When a-(SnO2)0.594(GeO2)0.26(ZnO)0.104(Al2O3)0.042 is calculated with r2SCAN with HSE06's shift (remark: a learned potential made the glass), the theoretical optical band gap (Tauc) is 2.71 eV and the optical constant n at 633 nm is 1.966.
We ran r2SCAN with HSE06's shift on amorphous Zr64Hf36 oxynitride with 8% N (remark: a learned potential made the glass) and found that its theoretical optical band gap (Tauc) is 4.19 eV and its optical constant n at 633 nm is 2.219.
When amorphous Hf60Y16Zr16Mg8 oxide is calculated with r2SCAN with HSE06's shift (remark: a learned potential made the glass), the theoretical optical band gap (Tauc) is 5.33 eV and the optical constant n at 633 nm is 2.082.
When a-(La2O3)0.258(TiO2)0.403(HfO2)0.34 is calculated with r2SCAN with HSE06's shift (remark: a learned potential made the glass), the theoretical optical band gap (Tauc) is 4.59 eV and the optical constant n at 633 nm is 2.119.
When a-(SnO2)0.724(In2O3)0.149(HfO2)0.126 is calculated with r2SCAN with HSE06's shift (remark: a learned potential made the glass), the theoretical optical band gap (Tauc) is 2.47 eV and the optical constant n at 633 nm is 2.078.
We ran r2SCAN with HSE06's shift on amorphous Hf43Ti37Zr20 oxide (remark: a learned potential made the glass) and found that its theoretical optical band gap (Tauc) is 4.29 eV and its optical constant n at 633 nm is 2.237.
When amorphous Ge25Sb7Se68 is calculated with r2SCAN with HSE06's shift (remark: a learned potential made the glass; this method failed a lab check: Tauc gap, between like materials), the theoretical optical band gap (Tauc) is 1.66 eV.
We ran r2SCAN with HSE06's shift on amorphous As43Ge22Se26Te9 (remark: a learned potential made the glass; this method failed a lab check: Tauc gap, between like materials) and found that its theoretical optical band gap (Tauc) is 0.931 eV.
When a-As33Sb12Te55 (at.%) is calculated with r2SCAN with HSE06's shift (remark: a learned potential made the glass; this method failed a lab check: Tauc gap, between like materials), the theoretical optical band gap (Tauc) is 0.632 eV.
When a-La0.85Al0.09Si0.06O1.396N0.089 is calculated with r2SCAN with HSE06's shift (remark: a learned potential made the glass), the theoretical optical band gap (Tauc) is 4.09 eV and the optical constant n at 633 nm is 2.081.
We ran r2SCAN with HSE06's shift on a-(SiO2)0.89(MgO)0.11 (remark: a learned potential made the glass) and found that its theoretical optical band gap (Tauc) is 7.10 eV and its optical constant n at 633 nm is 1.485.
We ran r2SCAN with HSE06's shift on a-(Y2O3)0.59(Al2O3)0.41 (remark: a learned potential made the glass) and found that its theoretical optical band gap (Tauc) is 5.57 eV and its optical constant n at 633 nm is 1.868.